DFT results

Zn3Pb5S8 [Pm]; PET-OMAD-S (machine-learned potential) (remark: without LO-TO splitting); highest optical phonon frequency at Γ: 324 cm-1
α-SeO2, at 4.5 GPa; r2SCAN+D3(BJ); ΔV/V_0: -10.22 %
BaRu2SbP [I4mm], on the lattice of BaRu2AsP; HSE06; calculated E_gap: 0.00 eV
Pb3Sn2Se2Te3 [C2/m]; r²SCAN (remark: doubtful); electron band mass: 0.14 mₑ
Zn3Ga2Se6 [R3, #146], -2% biaxial strain in the (10-10) plane; r²SCAN; electron band mass: 0.19 mₑ
PtCu5Al4 [P3m1, #156]; r²SCAN; cell volume per atom: 13.5 Å^3/atom
AgAlSiTe2Se2 [P1, #1]; r2SCANh (remark: doubtful: it includes the strain energy of another functional's geometry); E − E(C2 order, 100% unlike pairs): 9.382 meV/atom
NiPtCu6 [P4/mmm, #123]; HSE06 (remark: doubtful: it includes the strain energy of another functional's geometry); enthalpy of formation: -0.06 eV per atom
BaSP2O8 [C2/m]; MS0 (remark: doubtful); electron band mass: 1.01 mₑ
FeCo2Rh [Pmm2, #25]; PBEsol (remark: not the ground state); lowest zone-centre optic mode frequency (negative when imaginary): 133.5 cm-1
Ba3MoN3 [Cmcm, #63]; HSE06; near-Fermi-level density of states (DOS, window half-width ≈ 0.4 eV): 0.272 states/eV per atom
Zn2HgSe3 [P1, #1]; r²SCAN; electron band mass: 0.16 mₑ